DFT results

Formula; Space group; Functional; N(E) within ~0.2 eV of E_F [states/eV per atom]; Average band velocity magnitude at E_F [10⁵ m/s]; Spin polarisation in the vicinity of the Fermi level [%]; Highest spin magnetic moment among all atomic sites [μ_B]
CuNi₃; P4/mmm; MS2; 0.843; 3.409; -61.57; 0.767